r2SCAN with semicore states predicts that an O atom (bonded to 1 Ga and 3 Zn at 1.84 to 2.15 Å) in amorphous Ga-Zn oxide (Ga:Zn = 1:5) (defect-free, quenched sample 4) (remark: such values missed their lab check; a learned potential made the glass) has a C_Q(¹⁷O) of -2.73 MHz.
transition-state theory on HSE06-D3(BJ)//r2SCAN+rVV10 with a ωB97M-V cluster correction predicts that the reaction Si-H* + B(OEt)3 → Si-B(OEt)2* + EtOH (ligand exchange on a hydrogen-ended surface) on Si(100)-(2×1), with one H on each dimer atom (1.18 nm² cell) (remark: not checked against measurements) has a lg(k/s⁻¹) for passage over the barrier from the adsorbed state at 100 °C of -15.0, a lg(k/s⁻¹) for passage over the barrier from the adsorbed state at 200 °C of -9.1, a lg(k/s⁻¹) for passage over the barrier from the adsorbed state at 300 °C of -5.2 and a lg(k/s⁻¹) for passage over the barrier from the adsorbed state at 400 °C of -2.5.
r²SCAN predicts that interstitial O near the interface of SiO2 on the polar faces of GaN (0.2 Å into the GaN from interface 1, the Ga face, (0001), of GaN against SiO2, bonded to 4 Ga at charge +2, bonded to 3 Ga at charge -2) (remark: one site in one model; not converged with the cell's size; its depth differs with its charge; the same calculation in HSE06 missed its lab check) has an effective correlation energy U for defect charge q = -1 of 0.71 eV.
r2SCAN+rVV10//rev-vdW-DF2 predicts that the reaction Hf(NH2)Br2* → Hf(NH)Br2* + H* on Hf/N-terminated HfN(100) (remark: this method puts whole depositions too far uphill) has a ΔE of reaction with adsorbates at infinite separation of -0.46 eV.
r²SCAN gives a vacancy of O next to a vacancy of O in rhombohedral LaAlO3 [R-3c] (charge +2, atom: Al with 5 O at 1.80 to 1.87 Å, 2.0 Å from the defect) (remark: the vacancy's electrons may be shared out unevenly) a net Bader charge on Al in the ground state of 2.45 e and a change in Al Bader charge relative to the perfect crystal of -0.07 e.
HSE predicts that Mg on Hf's site near the interface of monoclinic HfO2(001) on amorphous SiO2 (depth 1.2 Å into m-HfO₂ measured from interface 2, 7 O neighbours) (remark: one site in one model; involves a charge at which the stack's own anions bond to each other; this method missed its lab check) has a thermodynamic transition level ε(+2/0) referenced to the valence band maximum of monoclinic HfO₂ of 1.37 eV, a depth of the (+2/0) transition level below the m-HfO₂ conduction-band edge of 4.31 eV, a thermodynamic charge-state transition energy (+2/0) measured from the valence band top of amorphous SiO₂ of 1.98 eV, an EC − Et (+2/0, a-SiO₂) of 5.49 eV, a thermodynamic transition level ε(0/-1) referenced to the valence band maximum of monoclinic HfO₂ of 1.74 eV and a depth of the (0/-1) transition level below the m-HfO₂ conduction-band edge of 3.95 eV.
r²SCAN gives hexagonal beryllium [#194] (tensile loading in the [0001] direction, uniaxial stress state) a spacing of the Be-Be neighbours stretched most by the load at 12.5% strain in tension of 2.389 Å, a spacing of the Be-Be neighbours stretched most by the load at 15% strain in tension of 2.425 Å, a spacing of the Be-Be neighbours stretched most by the load at 17.5% strain in tension of 2.460 Å, a spacing of the Be-Be neighbours stretched most by the load at 20% strain in tension of 2.496 Å, a spacing of the Be-Be neighbours stretched most by the load at 22.5% strain in tension of 2.533 Å and a spacing of the Be-Be neighbours stretched most by the load at 25% strain in tension of 2.570 Å.
RPBE predicts that Mg substitution for W at the (112)[11̄0] symmetric tilt GB in C11b-type WSi₂ (1 solute atom per 0.82 nm²) (remark: not checked against measurements) has a Rice-Wang change in work of separation per solute atom, solute at its most stable site on either fracture surface (negative if embrittling) of -1.37 eV.